Crystal; Space group; Theory; Result
TmTi₂Ga₄; I4/mmm; r²SCAN; "nearest neighbours (Ga–Ga) 2.59 Å; nearest neighbours (Ti–Ti) 2.76 Å; nearest neighbours (Tm–Ga) 2.86 Å"
Ca2AgZn16; R3m; r²SCAN; "nearest neighbours (Zn–Zn) 2.56 Å; nearest neighbours (Ag–Zn) 2.68 Å; nearest neighbours (Ca–Zn) 3.04 Å; nearest neighbours (Ca–Ag) 3.13 Å"
LaNiRhSnP; P4/nmm; r²SCAN; "nearest neighbours (Ni–P) 2.21 Å; nearest neighbours (Rh–P) 2.49 Å; nearest neighbours (Ni–Sn) 2.65 Å; nearest neighbours (La–P) 3.13 Å"
Rb₆IBr₂Cl₃; C2/m; r²SCAN+rVV10; "nearest neighbours (Rb–Cl) 3.24 Å; nearest neighbours (Rb–Br) 3.42 Å; nearest neighbours (Rb–I) 3.54 Å"
Ba2CuPuO6; I4/m; r²SCAN+U; "nearest neighbours (Cu–O) 1.96 Å; nearest neighbours (Pu–O) 1.97 Å; nearest neighbours (Ba–O) 2.89 Å"
CoPt3; Pmm2; r²SCAN; "nearest neighbours (Co–Pt) 2.70 Å; nearest neighbours (Pt–Pt) 2.71 Å"
ordered Pt₃In₀.₅Ga₀.₅; P4/mmm; r²SCAN; "nearest neighbours (Pt–Ga) 2.75 Å; nearest neighbours (Pt–Pt) 2.75 Å; nearest neighbours (Pt–In) 2.80 Å"
PdBrF; R3̄m; r²SCAN+rVV10; "nearest neighbours (Pd–F) 2.06 Å; nearest neighbours (Pd–Br) 2.38 Å"
Mg₁₅Ag; P6̄m2; r²SCAN; "nearest neighbours (Mg–Ag) 3.06 Å; nearest neighbours (Mg–Mg) 3.09 Å"
V₃Ni₂N; P4₁32; r²SCAN; "nearest neighbours (V–N) 1.99 Å; nearest neighbours (Ni–Ni) 2.36 Å"
Pd₅Se₄; P2₁/c; r²SCAN; nearest neighbours (Pd–Se) 2.43 Å
Ca₂Pd₅Zn₅; Pmmm; r²SCAN; "nearest neighbours (Pd–Zn) 2.57 Å; nearest neighbours (Ca–Pd) 2.94 Å"